First-principles data

compound & case & functional & remark & result \\
\hline
rhombohedral InGaZnO$_4$ (R3m) with Sb substituting for 25% of the Ga (3.1×10²¹ dopants per cm³) & crystal with separate Ga and Zn layers, neutral dopants in a periodic supercell, undoped r2SCAN lattice parameters, C$_s$ site symmetry, without SOC & HSE06 on r2SCAN geometries & not checked against measurements; other states lie between the host-like edges & computed energy gap change due to doping, between the band edges of host character 0.924 eV; computed HOMO–LUMO gap of the doped supercell over the sampled k-points 3.272 eV \\
P-4m2 phase of GaAlAs$_2$ with silicon substituted for 3.12% of its arsenic atoms (6.8×10²⁰ dopants per cm³) & ordered alloy supercell, periodic charge-neutral doping, pristine r2SCAN lattice constants, SOC not included & DFT (r2SCAN) & the same calculation in HSE06 missed its lab check & computed energy gap change due to doping, between the band edges of host character -0.062 eV \\
heavily iodine-doped In$_2$O$_3$ (Ia-3) with 4.17% oxygen-site substitution (1.9×10²¹ cm⁻³) & periodic charge-neutral doping, pristine r2SCAN lattice constants, SOC not included & DFT (r2SCAN) & the same calculation in HSE06 missed its lab check & computed energy gap change due to doping, between the band edges of host character 0.129 eV \\
P-4m2 phase of InAlP$_2$ with tin substituted for 6.25% of its indium atoms (6.8×10²⁰ dopants per cm³) & ordered alloy supercell, periodic charge-neutral doping, pristine r2SCAN lattice constants, SOC not included & HSE06 on r2SCAN geometries & not checked against measurements; its carriers are neither clearly free nor bound & computed energy gap change due to doping, between the band edges of host character -0.029 eV \\
substitutionally In-doped w-CdSe (P6_3mc), In on 6.25% of the Cd sites, 1.1×10²¹ cm⁻³ & non-SOC calculation, ordered array of charge-neutral dopants, undoped r2SCAN+rVV10 cell parameters & HSE06 on r2SCAN geometries & this method missed its lab check & computed energy gap change due to doping, between the band edges of host character -0.290 eV \\
substitutionally Al-doped w-CdSe (P6_3mc), Al on 6.25% of the Cd sites, 1.1×10²¹ cm⁻³ & non-SOC calculation, ordered array of charge-neutral dopants, undoped r2SCAN+rVV10 cell parameters & DFT (r2SCAN) & the same calculation in HSE06 missed its lab check & computed energy gap change due to doping, between the band edges of host character -0.086 eV \\
Ce_Zn-doped Zn$_2$SnO$_4$ (P$_{4122}$) at 12.5% site fraction, 3.1×10²¹ Ce/cm³ & neutral dopants periodically arranged on sites with 4-fold oxygen coordination, undoped lattice constants from r2SCAN, SOC omitted & TASK on r2SCAN geometries & the same calculation in HSE06 missed its lab check & computed energy gap change due to doping, between the band edges of host character 0.096 eV \\
2H-MoTe2 (P63/mmc) with Se on 6.25% of the Te sites (1.6×10²¹ cm⁻³) & bulk layered crystal, periodic array of neutral dopants, at the undoped r2SCAN+rVV10 lattice, no spin-orbit coupling & HSE06 on r2SCAN+rVV10 geometries & this method missed its lab check & computed energy gap change due to doping, between the band edges of host character -0.005 eV \\